Computed values

According to r²SCAN, ruthenium-99 Mössbauer spectra of intermetallic Ta<sub>2</sub>RuPtSn<sub>2</sub> (I-42d) has an isomer shift at Ru nuclei with respect to a metallic Ru absorber of -0.05 mm/s, an electric quadrupole interaction parameter eQV_zz for ruthenium of 0.08 mm/s, a ruthenium electric field gradient (V<sub>zz</sub>) of 1.04 ×10²¹ V/m² and an EFG asymmetry parameter η at the Ru site of 0.00. According to r2SCAN+rVV10, LaBrClF (R3m) has an electron effective mass along c of 36 m0. According to r²SCAN, the manganese plutonium sulfide Mn<sub>4</sub>PuS<sub>8</sub> (R-3m) has a computed width of the forbidden gap in the insulating spin sub-band of 1.39 eV. According to r2SCAN+U, the bismuth nickel iron oxide BiNi<sub>2</sub>FeO<sub>6</sub> (R3) has a nearest-neighbour bond length d(Fe–O) of 1.97 Å, a nearest-neighbour bond length d(Ni–O) of 2.02 Å and a nearest-neighbour bond length d(Bi–O) of 2.08 Å. According to r2SCAN+rVV10, Y6BiTe5 (C2/m) has a DOS at E<sub>F</sub> of 0.51 per eV per atom. At the r²SCAN level, skutterudite iridium triarsenide shows a r2SCAN gap without SOC of 0.39 eV. According to HSE06, the sodium holmium yttrium selenide Na<sub>2</sub>HoYSe<sub>4</sub> (P2/m) (remark: 4f levels left out) has a computed minimum direct energy gap of 2.65 eV. At the r2SCAN+rVV10 level, Sr2InBiP (P21/m) shows an average QTAIM charge of Sr of 1.42 e, an average QTAIM charge of In of 0.03 e, an average QTAIM charge of Bi of -1.17 e and an average QTAIM charge of P of -1.70 e. At the r²SCAN level, intermetallic ScTa<sub>2</sub>Ru<sub>3</sub> (P4/mmm) shows a reflectivity at 450 nm of 52 %, a reflectivity at 550 nm of 52 %, a reflectivity at 633 nm of 50 % and a reflectivity at 650 nm of 50 %. At the r2SCAN+rVV10 level, PO<sub>2</sub> (P2<sub>1</sub>/m) shows an average electron effective mass of 1.70 m0. According to r2SCAN+U, the iron tin fluoride FeSn<sub>2</sub>F<sub>6</sub> (P2<sub>1</sub>/c) has an average on-site plus induced spin moment μ<sub>s</sub> per Fe of 4 μB. According to r²SCAN, La<sub>4</sub>AuGeN (Cmcm) has a worst-axis resistivity scaling figure of merit ρ<sub>0</sub> × λ of 310 ×10⁻¹⁶ Ω m². At the r2SCAN+U level, Fe<sub>2</sub>OF<sub>3</sub> (Amm2) shows a computed band gap E<sub>g</sub> of 0.81 eV. At the r2SCAN+rVV10 level, Tl5Te2Br (I4/mcm) shows a tellurium electric field gradient (V<sub>zz</sub>) of 4.88 ×10²¹ V/m², an EFG asymmetry parameter η at the Te site of 0.11, a bromine electric field gradient (V<sub>zz</sub>) of 2.83 ×10²¹ V/m², an EFG asymmetry parameter η at the Br site of 0.00, a modulus of the bromine nuclear quadrupole coupling e²Qq/h of 21.1 MHz and a highest pure quadrupole resonance frequency of bromine of 10.5 MHz. According to r2SCAN+rVV10, HgSn2As2 (R-3m) has a theoretical density of 7.70 g cm⁻³. According to r²SCAN, La<sub>4</sub>SiN<sub>2</sub> (Cmcm) has a reflectance dip wavelength of 510 nm and a reflectance at the dip of 35 %.